Computed values

Cu3 Fe4 O12 Tm1 [No. 204], neutral hydrogen interstitial defect, supercell size: 40 atoms; DFT (r2SCAN); electronic density of states near the Fermi level (within about 0.4 eV): 0.381 states/eV per atom; spin polarization near E_F: -31.57 %; largest local magnetic moment (spin contribution): 3.295 μB
Au2 Cu1 [No. 139], (001) surface, d_slab = 11.4 Å; DFT-PBEsol (remark: doubtful); work function Φ: 5.12 eV
HfSn2GeO8 [Immm], (010) surface, 10.0 Å film; mBEEF; valence band maximum below the vacuum level: 7.34 eV
ordered Sr1.25Ca0.75Si [No. 6], neutral strontium vacancy (site 1 of 5), supercell size: 24 atoms; DFT (r2SCAN) (remark: doubtful: differences from other cells or methods may come from unequal k-meshes, smearings or other settings); largest local magnetic moment (spin contribution): 0.392 μB
Hf1 Mg1 O6 Y2 [No. 14], (010) surface, d_slab = 5.7 Å; HISS; CBM depth below vacuum: 1.88 eV
Mn1 Rh2 Ti3 [No. 123]; LDA (VWN); electronic density of states near the Fermi level (within about 0.4 eV): 0.804 states/eV per atom
Ti2Rh3 [I4/mmm], (001) surface, 7.5 Å film; rMS-RPBEl; work function Φ: 4.17 eV
Al2 Ga1 N6 Sc3 [No. 8]; DFT-PBEsol (remark: doubtful: it relaxed to a cell whose proportions differ from the given one's by over 8%); cell volume per atom: 12.4 Å³/atom
As2 Ca6 Ni1 [No. 189], (10-10) surface, d_slab = 6.8 Å; DFT (r2SCAN); electronic density of states near the Fermi level (within about 0.2 eV): 0.631 states/eV per atom
Mg1 Se3 Te1 Zn3 [No. 156], neutral magnesium interstitial, 32 atoms per supercell, pure elements as reference; hybrid DFT (HSE06); E_f: 1.14 eV
Ba2OsH6 [Fm-3m], neutral Os vacancy, 36-atom cell, from the pure elements; DFT (LDA) (remark: doubtful: it includes the strain energy of another functional's geometry); E_f: 5.72 eV
Ru4 Ta5 W1 [No. 123]; PET-OMAD-S (machine-learned potential) (remark: doubtful: the cell is unstable against strain in DFT); stiffness matrix element C44: 90.84 GPa; Poisson's ratio (Hill): 0.378
Cs2Mg2Zn6AsP5 [Fmm2]; mBJ; electron band mass: 0.30 m_0
Hg1 S3 Sn2 [No. 139], (110) surface, d_slab = 11.5 Å; hybrid DFT (HSE06); valence band maximum below the vacuum level: 4.63 eV
Ca1 Sr5 Zn6 [No. 65], (010) surface, d_slab = 8.0 Å; DFT (r2SCAN); work function Φ: 2.72 eV
Bi2 Te3 [No. 160]; HLE17; directional harmonic mean hole mass ⟨1/m_h*⟩⁻¹: 0.270 m_0; vs lab value: Bi2 Te3 (R-3m): hole mass 0.21 m_e (300 K)
Ag1 Ca3 Mg2 [No. 123], (110) surface, d_slab = 7.9 Å; DFT (r2SCAN); work function Φ: 2.94 eV
RuIr2Cu2Al4 [C2], Mn substituting for Ru, 1 in 4; DFT (r2SCAN); lattice parameter a: 5.690 Å; lattice parameter b: 5.692 Å; c-axis lattice parameter: 9.153 Å; avg. dopant–NN distance (8 neighbors): 2.453 Å; ΔV/V (per-atom volumes): -0.624 %
OsRuFe2P4 [Pm]; r2SCAN+rVV10 (remark: doubtful: it includes the strain energy of another functional's geometry); formation energy: -0.44 eV per atom
FeCo5 [R32]; DFT (r2SCAN); electronic density of states near the Fermi level (within about 0.4 eV): 0.904 states/eV per atom; spin polarization near E_F: -74.13 %; largest local magnetic moment (spin contribution): 2.825 μB
Fe8 Sc3 Ti1 [No. 160]; DFT (r2SCAN) (remark: doubtful); lattice parameter a: 4.947 Å; c-axis lattice parameter: 24.24 Å
Hf2 Mn1 Rh1 [No. 225], (110) surface, d_slab = 4.5 Å; DFT-PBEsol; mean NN distance: 2.599 Å; z_max − z_min of the slab's atomic positions: 2.281 Å; shortest interatomic distance d_min: 2.594 Å
Mg3 Pt7 [No. 12], (100) surface, d_slab = 20.8 Å; HISS; electronic density of states near the Fermi level (within about 0.2 eV): 0.458 states/eV per atom
Ir3 Pt3 Ti2 [No. 47], neutral iridium antisite on the platinum site (next to 6 Ir, 2 Pt and 4 Ti), 32 atoms per supercell, pure elements as reference; DFT-PBEsol; E_f: 0.07 eV